With PET-MAD-S 1.6 (machine-learned potential), we obtain for AlGa4N2As3 in R3m, No. 160 ((0001) in-plane biaxial strain of +2%, no out-of-plane cell relaxation) a strain-induced change in total energy of 9.049 meV per atom and a direction-averaged in-plane stress σ_ip (positive for tension) of 3.927 GPa.